DFT results

DFT (r2SCAN) predicts that the (11-1) surface of γ-CaP2O6 [Cc] (remark: may be polar) has a specific surface energy of 0.84 J/m2. r2SCAN+rVV10 gives TlInTeO6 [P42nm] a heat of formation of -1.30 eV per atom. DFT (r2SCAN) gives a (131)-oriented surface of Al2WO6 [Pbcn] a specific surface energy of 1.25 J/m2. DFT (r2SCAN) gives Pd12Cu3Ge4 [I-43d] a V/N of 14.4 Å³ per atom.